amorphous In-Ga-O with In:Ga = 3:1, In atom (bonded to 5 O; 2.85 Å from the defect) at an O vacancy with one H 2.6 Å away (charge -1; as H on metal; the missing O was bonded to 3 In; the metals nearest to the vacant site are In at 1.6 Å, In at 2.2 Å, In at 2.5 Å, In at 2.8 Å and Ga at 3.0 Å) by r²SCAN (remark: such values missed their lab check, which had only other elements; a learned potential made the glass; it may ionize in a larger cell; metals trap two of the electrons, and in HSE06 such forms are almost never as stable as charge +1; the sign means little, as η is near 1) -> quadrupole coupling C_Q of ¹¹⁵In -187 MHz, field-gradient asymmetry η 0.94
amorphous In-Zn-O with In:Zn = 1:2, In atom (bonded to 5 O; to 6 O without the defect; 3.56 Å from the defect) at an O vacancy (charge +2; the missing O was bonded to 2 In and 2 Zn; nearest metals Zn at 1.7 Å, In at 2.2 Å, In at 2.3 Å, Zn at 2.9 Å and Zn at 3.2 Å) by LAK on r2SCAN geometries (remark: such values missed their lab check, which had only other elements; a learned potential made the glass) -> quadrupole coupling C_Q of ¹¹⁵In 231 MHz
amorphous In-Ga-O with In:Ga = 1:2, In atom (bonded to 5 O at 2.06 to 2.34 Å), non-defective cell, melt-quench realization 5 by r²SCAN (remark: such values missed their lab check, which had only other elements; a learned potential made the glass) -> quadrupole coupling C_Q of ¹¹⁵In -159 MHz, field-gradient asymmetry η 0.35
amorphous InGaZnO4 with a low mass density of 5.53 g cm⁻³, In atom (bonded to 5 O; 3.33 Å from the defect) at interstitial H (charge +1; as a hydroxyl; nearest metals In at 2.7 Å, In at 2.8 Å, In at 3.0 Å, Ga at 3.2 Å and Ga at 3.3 Å) by LAK on r2SCAN geometries (remark: such values missed their lab check, which had only other elements; a learned potential made the glass; includes a lasting rearrangement of the glass) -> quadrupole coupling C_Q of ¹¹⁵In -217 MHz
amorphous In-Ga-O with In:Ga = 2:1, In atom (bonded to 6 O; 3.99 Å from the defect) at an O vacancy (charge +2; the missing O was bonded to 3 In; nearest metals In at 2.2 Å, In at 2.3 Å, In at 2.5 Å, In at 3.4 Å and In at 3.4 Å) by HSE06 on r2SCAN geometries (remark: such values missed their lab check, which had only other elements; a learned potential made the glass) -> quadrupole coupling C_Q of ¹¹⁵In -209 MHz
amorphous In-Ga oxide (In:Ga = 1:5), In atom (bonded to 5 O at 2.07 to 2.26 Å), defect-free, quenched sample 8 by HSE06 on r2SCAN geometries (remark: such values missed their lab check, which had only other elements; a learned potential made the glass) -> quadrupole coupling C_Q of ¹¹⁵In 205 MHz
a-InGaZnO (In:Ga:Zn = 2:1:1), In atom (bonded to 5 O; 3.89 Å from the defect) at an O vacancy holding two H (charge 0; as two H on metals; the missing O was bonded to 1 In, 2 Ga and 1 Zn; nearest metals Ga at 1.7 Å, Zn at 1.8 Å, In at 2.2 Å, Ga at 3.1 Å and In at 3.7 Å) by HSE06 on r2SCAN geometries (remark: such values missed their lab check, which had only other elements; a learned potential made the glass) -> quadrupole coupling C_Q of ¹¹⁵In -203 MHz
a-InGaZnO (In:Ga:Zn = 10:1:1), In atom (neighbours O at 2.15, 2.17, 2.22 and 2.43 Å; H at 1.73 Å; nearest metal Ga at 3.17 Å; 1.73 Å from the defect) at an O vacancy holding two H (charge 0; as two H on metals; the missing O was bonded to 3 In and 1 Ga; nearest metals Ga at 1.8 Å, In at 2.3 Å, In at 2.4 Å, In at 2.5 Å and In at 3.6 Å) by r²SCAN (remark: such values missed their lab check, which had only other elements; a learned potential made the glass; includes a lasting rearrangement of the glass) -> quadrupole coupling C_Q of ¹¹⁵In -395 MHz, field-gradient asymmetry η 0.84
a-InGaZnO (In:Ga:Zn = 3:1:1), In atom (with a share of the trapped electrons; neighbours O at 2.11, 2.16, 2.20 and 2.21 Å; nearest metal In at 2.71 Å; 2.74 Å from the defect) at interstitial H (charge -1; as a hydroxyl; nearest metals Zn at 2.4 Å, Zn at 2.7 Å, In at 2.7 Å, In at 2.9 Å and In at 2.9 Å) by r²SCAN (remark: such values missed their lab check, which had only other elements; a learned potential made the glass; metals trap two of the electrons, and in HSE06 such forms are almost never as stable as charge +1; includes a lasting rearrangement of the glass) -> quadrupole coupling C_Q of ¹¹⁵In 372 MHz, field-gradient asymmetry η 0.64
amorphous In-Zn oxide (In:Zn = 2:1), In atom (bonded to 5 O; 3.45 Å from the defect) at an O vacancy (charge +2; the missing O was bonded to 1 In and 3 Zn; nearest metals Zn at 1.8 Å, Zn at 2.0 Å, In at 2.7 Å, Zn at 2.7 Å and In at 3.3 Å) by r²SCAN (remark: such values missed their lab check, which had only other elements; a learned potential made the glass) -> quadrupole coupling C_Q of ¹¹⁵In -184 MHz, field-gradient asymmetry η 0.75
amorphous form of In2O3, In atom (bonded to 5 O at 2.07 to 2.32 Å), non-defective cell, melt-quench realization 5 by HSE06 on r2SCAN geometries (remark: such values missed their lab check, which had only other elements; a learned potential made the glass; the sign means little, as η is near 1) -> quadrupole coupling C_Q of ¹¹⁵In 103 MHz
a-InGaZnO (In:Ga:Zn = 4:1:1), In atom (with a share of the trapped electrons; neighbours O at 2.06, 2.10, 2.15 and 2.35 Å; nearest metal In at 2.97 Å; 1.94 Å from the defect) at an O vacancy (charge 0; the missing O was bonded to 4 In; nearest metals In at 1.6 Å, In at 1.9 Å, In at 2.0 Å, In at 2.7 Å and In at 3.6 Å) by r²SCAN (remark: such values missed their lab check, which had only other elements; a learned potential made the glass) -> quadrupole coupling C_Q of ¹¹⁵In 132 MHz, field-gradient asymmetry η 0.44
amorphous In-Ga oxide (In:Ga = 1:1), In atom (bonded to 6 O; to 5 O without the defect; 2.47 Å from the defect) at interstitial H (charge -1; as a hydroxyl; nearest metals Ga at 2.4 Å, In at 2.5 Å, In at 2.6 Å, Ga at 3.1 Å and In at 3.2 Å) by r²SCAN (remark: such values missed their lab check, which had only other elements; a learned potential made the glass; metals trap two of the electrons, and in HSE06 such forms are almost never as stable as charge +1; includes a lasting rearrangement of the glass; the sign means little, as η is near 1) -> quadrupole coupling C_Q of ¹¹⁵In -180 MHz, field-gradient asymmetry η 0.94
a-InGaZnO (In:Ga:Zn = 2:3:1), In atom (bonded to 5 O at 2.09 to 2.23 Å), non-defective cell, melt-quench realization 7 by HSE06 on r2SCAN geometries (remark: such values missed their lab check, which had only other elements; a learned potential made the glass) -> quadrupole coupling C_Q of ¹¹⁵In 287 MHz
amorphous In-Zn-O with In:Zn = 5:1, In atom (bonded to 6 O; 2.88 Å from the defect) at interstitial H (charge +1; as a hydroxyl; nearest metals In at 2.6 Å, In at 2.8 Å, In at 2.9 Å, In at 2.9 Å and In at 3.1 Å) by HSE06 on r2SCAN geometries (remark: such values missed their lab check, which had only other elements; a learned potential made the glass) -> quadrupole coupling C_Q of ¹¹⁵In 141 MHz
amorphous In-Zn-O with In:Zn = 1:1, In atom (bonded to 5 O; 3.92 Å from the defect) at an O vacancy with one H 2.2 Å away (charge -1; as H on metal; the missing O was bonded to 2 In and 1 Zn; the metals nearest to the vacant site are In at 1.6 Å, In at 1.8 Å, Zn at 2.3 Å, In at 3.2 Å and In at 3.3 Å) by HSE06 on r2SCAN geometries (remark: such values missed their lab check, which had only other elements; a learned potential made the glass; the structure isn't a minimum in HSE06; it may ionize in a larger cell; metals trap two of the electrons, and in HSE06 such forms are almost never as stable as charge +1) -> quadrupole coupling C_Q of ¹¹⁵In -214 MHz
a-InGaZnO (In:Ga:Zn = 3:1:2), In atom (bonded to 6 O; 3.84 Å from the defect) at an O vacancy holding two H (charge 0; as two H on metals; the missing O was bonded to 4 In; nearest metals In at 2.1 Å, In at 2.2 Å, In at 2.5 Å, In at 2.5 Å and Ga at 3.6 Å) by HSE06 on r2SCAN geometries (remark: such values missed their lab check, which had only other elements; a learned potential made the glass) -> quadrupole coupling C_Q of ¹¹⁵In 66 MHz
amorphous In-Ga-Zn oxide (In:Ga:Zn = 3:2:1), In atom (bonded to 6 O; 3.40 Å from the defect) (the higher in coupling of 2 such) at an O vacancy holding one H (charge +1; as H on metal; the missing O was bonded to 2 In and 1 Ga; nearest metals In at 1.9 Å, In at 2.1 Å, Ga at 2.7 Å, Ga at 3.1 Å and Ga at 3.4 Å) by HSE06 on r2SCAN geometries (remark: such values missed their lab check, which had only other elements; a learned potential made the glass) -> quadrupole coupling C_Q of ¹¹⁵In -217 MHz
a-InGaZnO (In:Ga:Zn = 1:3:6), In atom (bonded to 5 O; 3.54 Å from the defect) at an O vacancy (charge 0; the missing O was bonded to 1 Ga and 3 Zn; nearest metals Ga at 1.4 Å, Zn at 1.7 Å, Zn at 1.8 Å, Zn at 2.5 Å and Zn at 3.5 Å) by LAK on r2SCAN geometries (remark: such values missed their lab check, which had only other elements; a learned potential made the glass; the sign means little, as η is near 1) -> quadrupole coupling C_Q of ¹¹⁵In -140 MHz
a-InGaZnO (In:Ga:Zn = 1:4:1), In atom (bonded to 5 O at 1.99 to 2.55 Å), non-defective cell, melt-quench realization 3 by HSE06 on r2SCAN geometries (remark: such values missed their lab check, which had only other elements; a learned potential made the glass) -> quadrupole coupling C_Q of ¹¹⁵In -369 MHz
a-InGaZnO (In:Ga:Zn = 1:2:1), In atom (bonded to 5 O; 3.27 Å from the defect) at an O vacancy holding one H (charge +1; as H on metal; the missing O was bonded to 1 In and 2 Ga; nearest metals Ga at 1.8 Å, In at 2.3 Å, Zn at 2.8 Å, Zn at 2.8 Å and Zn at 3.1 Å) by LAK on r2SCAN geometries (remark: such values missed their lab check, which had only other elements; a learned potential made the glass) -> quadrupole coupling C_Q of ¹¹⁵In -277 MHz
a-InGaZnO (In:Ga:Zn = 5:1:6), In atom (bonded to 5 O; 2.68 Å from the defect) at two interstitial H from a split H2 (charge 0; as one H on metal and a hydroxyl; the metals nearest to either H are Zn at 1.7 Å, Zn at 1.8 Å, In at 2.7 Å, Zn at 2.7 Å and Zn at 2.7 Å) by HSE06 on r2SCAN geometries (remark: such values missed their lab check, which had only other elements; a learned potential made the glass) -> quadrupole coupling C_Q of ¹¹⁵In -199 MHz
a-InGaZnO (In:Ga:Zn = 5:1:3), In atom (bonded to 5 O; 3.16 Å from the defect) at interstitial H (charge -1; as H on metal; nearest metals Zn at 1.7 Å, In at 1.9 Å, Zn at 2.6 Å, In at 3.2 Å and In at 3.3 Å) by LAK on r2SCAN geometries (remark: such values missed their lab check, which had only other elements; a learned potential made the glass; usually not the lowest form at this charge; includes a lasting rearrangement of the glass) -> quadrupole coupling C_Q of ¹¹⁵In -240 MHz